DFT results

compound  symmetry  case  functional  remark  result
IrSi<sub>3</sub>P<sub>3</sub>  P2<sub>1</sub>, #4  -  HSE06+SOC  -  undoped conductivity σ divided by scattering time τ at 900 K 5e-05 ×10¹⁸ per Ω m s
Na<sub>2</sub>TlHgF<sub>8</sub>  P-1, #2  -  r²SCAN  -  principal EFG component V<sub>zz</sub> at the Hg site -12.3 ×10²¹ V/m²; η<sub>Q</sub>(Hg) 0.71; magnitude of e²qQ/h at the Hg site 115 MHz; max. NQR freq. (Hg) 62.3 MHz
LaNbO4  I41/a  F on O's site  r2SCAN with HSE06 band edges  further charges may be stable  donor level (+1/0) below E<sub>c</sub> 1.30 eV
cubic Bi<sub>4</sub>Si<sub>3</sub>O<sub>12</sub>(110) on cubic LaAlO<sub>3</sub>(110)  -  -  r2SCAN+rVV10 with HSE06 band edges  this method missed its lab check  CBM of Bi<sub>4</sub>Si<sub>3</sub>O<sub>12</sub> relative to LaAlO<sub>3</sub> -0.17 eV